Calculated properties

With rev-vdW-DF2, we obtain for CH2CCHC(ads) → CHCCHC(ads) + H(ads) on the Rh(100) surface (remark: not checked against measurements) a reaction energy for separately adsorbed reactants and products of -0.41 eV.
Calculations on diamond-cubic Ge (Fd-3m) with 3.12% of its atoms replaced by Cd (1.4×10²¹ cm⁻³) (periodic neutral impurities, r2SCAN lattice of the undoped host, spin-orbit coupling neglected, conduction band minimum taken at the L point) with LAK on r2SCAN geometries (remark: the same calculation in HSE06 missed its lab check) yield a calculated doping-induced change in the separation of the host-like conduction and valence band edges of -0.331 eV.
Calculations on amorphous-phase Cr3Si (melt-quenched, collinear FM starting moments, without lattice vibrations) with LDA + Kubo-Greenwood on PBEsol geometries (remark: the same calculation in PBEsol missed its lab check on glasses; from only one cell; a learned potential made the glass) yield a residual resistivity for spin along the initial magnetization, that channel alone of 280 uOhm cm and a residual resistivity for spin opposite the initial magnetization, that channel alone of 280 uOhm cm.
With PBEsol + harmonic transition-state theory on rescaled r2SCAN geometries and vibrations, we obtain for P interstitial migration in TaC (tantalum(IV) carbide) (No. 225) (in its equilibrium configuration P kicks out a host C atom and occupies its site) (remark: not checked against measurements; the small cell strains the interstitial, raising its energy; the small cell strains the saddle, raising its energy; most of the impurity would be trapped at vacancies, so a measured diffusivity would be lower; reaching this path from the most stable site may cost more) a log₁₀ D (D in m²/s) at 100 °C of -46.4, a log₁₀ D (D in m²/s) at 400 °C of -29.1, a log₁₀ D (D in m²/s) at 800 °C of -21.1, an Arrhenius activation energy Ea of diffusion at 400 °C of 2.86 eV and a log10 of the diffusion pre-exponential factor D0 (m²/s) at 400 °C of -7.7.
With harmonic transition-state theory on rev-vdW-DF2, we obtain for the reaction N2H4* → 2 NH2* on Ir(211) precovered with 9.1 NH per nm² (1.09 nm² cell) (remark: this method missed its lab check on clean surfaces' barriers; the barrier may be too high, as the path starts above the reactants' lowest state; the saddle has no imaginary mode on a rigid slab; the layer rearranges into a higher form than its reference, and a lower one may exist; the barrier may be too low, as DFT didn't follow the whole path) a log10 of the forward rate constant in s⁻¹ at 200 °C of 3.0, a log10 of the forward rate constant in s⁻¹ at 300 °C of 4.7 and a log10 of the forward rate constant in s⁻¹ at 400 °C of 5.9.
Calculations on a N interstitial defect (N_i) in zinc-blende Ge0.5Si0.5 (ordered host, 1×10²⁰ defects per cm³ in charge state +1, excluding free-carrier scattering) with HSE06 (partly with r2SCAN force constants) + T-matrix and Boltzmann transport (remark: the same calculation in r2SCAN missed its lab check on dopants that give free carriers; rough, as its electronic state depends on the k-points; the real, disordered material conducts heat much less well) yield a lattice thermal conductivity κL at 200 K of 58.6 W/m·K, a lattice thermal conductivity κL at 400 K of 35.7 W/m·K and a lattice thermal conductivity κL at 600 K of 27.6 W/m·K.
Calculations on Al(CH3)3* + MoCl5* → Al(CH3)3Cl* + MoCl4* on Mo(111) with optB88-vdW//rev-vdW-DF2 (remark: the same calculation in rev-vdW-DF2 missed its lab check; only an estimate, as no saddle converged; further bonds break past the saddle; the top lies below the separated reactants or products) yield a transition-state energy relative to the separately adsorbed reactants of 0.14 eV.
With r2SCAN+rVV10 on rescaled r2SCAN geometries, we obtain for Ar bound to the Rh vacancy in RhAl (rhodium aluminide) (No. 221) (Ar with 8 Al and 6 Rh neighbors) (remark: not checked against measurements; the small cell strains the interstitial, raising its energy) a vacancy trapping energy of interstitial argon neglecting zero-point energy (positive when trapping is favorable) of 6.32 eV and an Ar–vacancy binding energy (relative to interstitial Ar, positive for attraction, with r2SCAN ZPE correction) of 6.34 eV.
With hybrid DFT (HSE06), we obtain for the In–Y complex (In_Hf–Y_Hf) in monoclinic hafnium(IV) oxide (charge -1, spin 1/2, about C1 symmetry, nucleus: Hf with 7 O at 2.03 to 2.24 Å, 2.13 Å from the atom with the most spin) (remark: this charge is never the stable one; the isotropic part lacks core polarization) an isotropic hyperfine coupling constant of ¹⁷⁷Hf of -16.8 MHz and a dipolar ¹⁷⁷Hf hyperfine coupling constant T (A∥ = a_iso + 2T) of 0.25 MHz.
Calculations on an Al interstitial defect (Al_i) in periclase (magnesium monoxide) (charge state +3) with r2SCAN + T-matrix (remark: not checked against measurements; the defect's scattering is probably a little low; a charged defect's resonance can depend on the cell's size) yield a f_res,min from the phonon scattering phase shifts, sharp or broad resonance of 4.0 THz.
With optB86b-vdW on r2SCAN geometries, we obtain for Si migration by the vacancy mechanism in Ni2Al3 (P-3m1) (on Ni's site, paired with a vacancy of Ni) (remark: not checked against measurements; the whole cell distorts, so it may depend on the cell's size; an upper bound; activation energies built on it missed their lab check) an activation energy for migration in three dimensions of 2.67 eV and an energy of the highest solute–vacancy exchange transition state above the lowest-energy solute–vacancy pair of 1.46 eV.
With r2SCAN on r2SCAN+rVV10 geometries, we obtain for a Cl atom (bonded to Al, and to Al of the surface) of intact adsorbed AlMe2Cl on AlN(0001) with a 3:4 ratio of adsorbed F to top-layer Al (areal coverage of 1.00 per square nanometer) (remark: the slab has an unscreened polarization field; at best metastable, as a reacted form is lower; a bond of the surface opens) an atoms-in-molecules (AIM) charge on Cl in the ground state of -0.81 e, a Cl Bader charge (core-hole state, incl. hole charge) of -0.04 e and a ΔN_Bader of the adsorbate (core-hole state minus ground state, overestimates charge transfer) of 0.16.
With DFT (r2SCAN), we obtain for an O atom (bonded to 4 In; 3.49 Å from the defect) at interstitial H (charge +1; as a hydroxyl; nearest metals Zn at 2.5 Å, In at 2.8 Å, In at 2.9 Å, In at 3.0 Å and In at 3.0 Å) in amorphous 10:1:1 indium-gallium-zinc oxide (remark: not checked against measurements; a learned potential made the glass; the structure isn't a minimum in HSE06; includes a lasting rearrangement of the glass; without the cell's charged background, about 0.2 eV higher per unit of positive charge; with the core hole its sign may differ) an initial-state ΔBE(O 1s) vs. the O mean in the defect-free film of -0.12 eV and a defect-induced initial-state shift in the O 1s binding energy of the same atom of 0.09 eV.
With DFT (r2SCAN), we obtain for an In atom (neighbours O at 2.13, 2.14, 2.15, 2.19, 2.25 and 2.41 Å; nearest metal Ga at 3.15 Å; 2.79 Å from the defect) at interstitial H (charge +1; as a hydroxyl; nearest metals Ga at 2.5 Å, In at 2.6 Å, Zn at 2.7 Å, In at 2.8 Å and Ga at 2.8 Å) in amorphous 2:3:1 indium-gallium-zinc oxide (remark: such values missed their lab check, which had only other elements; a learned potential made the glass) a QCC C_Q for In-115 of -121 MHz and a quadrupolar asymmetry parameter ηQ of 0.83.
With DFT (r2SCAN), we obtain for Cl interstitial migration in TaSi2 (tantalum disilicide) (No. 180) (highest-energy transition state of 3D migration, Cl with 5 Ta and 6 Si neighbors, host Si off-site) (remark: rough, from a coarse k-mesh) a relaxation volume ΔV_rel of 23.0 Å^3.
With rev-vdW-DF2, we obtain for substitutional carbon on the sulfur sublattice of a suspended 2H-WS2 monolayer at 2% compressive biaxial strain a stable charge state at midgap Fermi level of 0.00 e.
Calculations on a H interstitial defect (H_i) in c-boron nitride (total spin moment of 1 μB in the 0 charge state and 0 μB in the -1 charge state, with a metastable structure in the -1 charge state) with HISS (remark: this method missed its lab check) yield a (-/0) charge transition level above the VBM of 5.70 eV and a (-/0) charge transition level below the CBM of 0.95 eV.
With HSE06 ΔSCF on r2SCAN geometries, we obtain for an O atom (of a hydroxyl; neighbours Zn at 1.91 Å (which has 4 O), In at 2.18 Å (6 O); H at 0.973 Å; 0.97 Å from the defect) at interstitial H (charge +1; as a hydroxyl; nearest metals Zn at 2.4 Å, Ga at 2.6 Å, In at 2.7 Å, Ga at 2.9 Å and Ga at 3.3 Å) in amorphous 1:4:1 indium-gallium-zinc oxide (remark: a learned potential made the glass; without the cell's charged background, about 0.2 eV higher per unit of positive charge) an O 1s binding energy relative to the average for oxygen in the defect-free film of 0.76 eV.
With HSE06 on r2SCAN+rVV10 geometries, we obtain for polar orthorhombic (Pca21) HfO2 with Mg on 6.25% of the cation sites and compensating vacancies on 3.12% of the O sites ((001) film at -2% biaxial strain, one quasi-random Hf30Mg2O62 cell, uniform polarization reversal with the polar and spacer layers swapping roles) a calculated electronic band gap (at the transition state) of 5.64 eV.
Calculations on a surface Cu atom (bonded to 8 Cu, and to I of the adsorbate; 0.1 Å above the adsorbate-free surface's top heavy atom; one of 6 alike) beside reacted SiH2I2 (split into SiH2 (on Cu) and 2 × I (on Cu)) on pristine Cu(100) (areal coverage of 0.99 per square nanometer) with r2SCAN+rVV10 (remark: other products may be lower) yield a shortest Cu–Cu bond of 2.46 Å, a length of the longest copper–copper bond of 2.60 Å and a d(Cu–I_ads) of 2.77 Å.
Calculations on the etch step *Ga + *OH + HCl(g) → *Ga-Cl + H2O(g) (HCl turning OH into H2O) on (110) surface of GaAs capped with one OH on each top-layer Ga and one H on each top-layer As (periodic surface cell, 1.35 nm² in area) with rev-vdW-DF2//r2SCAN+rVV10 (remark: not checked against measurements; a higher saddle may lie on the way; the saddle covers only a later part of the step; the saddle covers only part of the step; the surface is metastable, as it has a lower form) yield an energy barrier of the back reaction from the adsorbed products of 0.54 eV.
Calculations on the B–Cd complex (B_Ga–Cd_Ga) in hexagonal gallium mononitride (charge 0, spin 1/2, about C1 symmetry, nucleus: Ga with 4 N at 1.91 to 2.04 Å, 2.04 Å from the atom with the most spin) with hybrid DFT (HSE06) (remark: the isotropic part lacks core polarization) yield a gallium-69 contact hyperfine constant of -78.5 MHz and a b(⁶⁹Ga) (axial hf term, A∥ = a + 2b) of -1.73 MHz.
Calculations on an H atom (neighbours Ga at 1.67 Å (which has 4 O), In at 2.07 Å (5 O); nearest O at 2.36 and 2.39 Å) at an O vacancy holding one H (charge -1; as H on metal; the missing O was bonded to 3 In and 1 Ga; nearest metals In at 1.9 Å, Ga at 2.1 Å, In at 2.1 Å, In at 2.6 Å and In at 3.3 Å) in amorphous In-Ga oxide (In:Ga = 2:1) with LAK on r2SCAN geometries (remark: such values missed their lab check, which had only other elements; a learned potential made the glass; the structure isn't a minimum in HSE06; it may ionize in a larger cell; metals trap two of the electrons, and in HSE06 such forms are almost never as stable as charge +1) yield a quadrupolar coupling C_Q(²H) of 0.054 MHz and a quadrupolar asymmetry parameter ηQ of 0.54.
With PW6B95-D3(BJ)//ωB97X-D3(BJ), we obtain for the reaction of CoCl2 with Si2H6 to form Co(SiH3)Cl and SiH3Cl in the gas phase (remark: not checked against measurements) a ΔrH(298 K) of 53.3 kJ mol⁻¹.